Computed values

[AM05] NiRu (Pm-3m, No. 221), lattice fixed to that of NiMn: density of states within about 0.2 eV of the Fermi level = 1.134 states/eV per atom, mean Fermi velocity = 4.236 10⁵ m/s, largest spin moment on one atom = 0.000 μB
[hybrid DFT (HSE06)] LiZn2GaMg (I-4m2, No. 119): density of states within about 0.2 eV of the Fermi level = 0.385 states/eV per atom
[TPSS] Ta4AlW5 (P4/mmm, No. 123), biaxial ε∥ = +1%, (001) plane: density of states within about 0.2 eV of the Fermi level = 0.690 states/eV per atom, energy relative to the unstrained cell = 3.915 meV/atom, mean in-plane stress, positive in tension = 4.115 GPa
[DFT (LDA)] TlAlO2 (P6_3/mmc, No. 194): density of states within about 0.2 eV of the Fermi level = 0.094 states/eV per atom
[LDA+SOC] BaRuAs (P4/nmm, No. 129), biaxial ε∥ = -1%, (001) plane: density of states within about 0.2 eV of the Fermi level = 0.695 states/eV per atom
[rSCAN] CdRhNiTl (F-43m, No. 216): density of states within about 0.2 eV of the Fermi level = 0.621 states/eV per atom, mean Fermi velocity = 4.547 10⁵ m/s
[vdW-DF3-opt1] CoPt2Al4 (R-3m, No. 166), biaxial ε∥ = +2.4%, (0001) plane: density of states within about 0.2 eV of the Fermi level = 0.211 states/eV per atom, energy relative to the unstrained cell = 15.66 meV/atom, mean in-plane stress, positive in tension = 6.968 GPa
[hybrid DFT (HSE06)] LaNiAl4Ge2 (R-3m, No. 166): density of states within about 0.2 eV of the Fermi level = 0.171 states/eV per atom
[DFT (r2SCAN)] CaAuSi2 (P6_3/mmc, No. 194): density of states within about 0.2 eV of the Fermi level = 0.244 states/eV per atom
[DFT (PBEsol)] DyCoSi (P4/nmm, No. 129): density of states within about 0.2 eV of the Fermi level = 2.209 states/eV per atom, spin polarisation near the Fermi level = -72.20 %, largest spin moment on one atom = 4.727 μB
[DFT (LDA)] Ru2N (P63/mmc): density of states within about 0.2 eV of the Fermi level = 0.862 states/eV per atom
[optB88-vdW] BaAlZn2 (Fm-3m) (remark: doubtful): density of states within about 0.2 eV of the Fermi level = 0.352 states/eV per atom
[DFT (LDA)] Co4Pt5 (I4/mmm, No. 139): density of states within about 0.2 eV of the Fermi level = 1.068 states/eV per atom, spin polarisation near the Fermi level = -34.06 %, largest spin moment on one atom = 1.758 μB
[DFT (PBEsol)] In4PNSb2 (Amm2, No. 38): density of states within about 0.2 eV of the Fermi level = 0.344 states/eV per atom
[DFT (r2SCAN)] Re3Ga (Fm-3m), on the lattice of Mn3Ga: density of states within about 0.2 eV of the Fermi level = 0.840 states/eV per atom
[hybrid DFT (HSE06)] HfTa2W3 (Cmm2, No. 35): density of states within about 0.2 eV of the Fermi level = 0.719 states/eV per atom